Simulation summary

Compound; Space group; Theory; Ni–neighbour distance averaged over the 8 closest atoms [angstrom]
Ni3CuLa6; Amm2; r2SCAN; 3.061
Ca6Ni2PdIn3; Cmmm; r2SCAN; 3.003
Al6NiFe2Mn3; Cmmm; PBEsol; 2.459
Rh3NiMn2Sc2; Fmmm; r2SCAN; 2.688